Calculated properties

In14CrGe6S28 (P-1), (010) surface | DFT-r2SCAN (remark: perhaps lowered by a distortion) | specific surface energy 0.37 J/m2
Tl4HfTiO10 (P21/m) | DFT-HSE06 | calculated min. direct gap 1.72 eV | calculated band gap including spin-orbit coupling 1.72 eV | density ρ 9.48 g/cm^3 | decomposition energy ΔEd (compound minus competing phases) 36 meV/atom
RbLa4InTe4 (C2/m) | r²SCAN+rVV10 | calculated band gap Eg 0.00 eV
ZnGaON (R3m) | r²SCAN+rVV10 | bulk modulus B0 177 GPa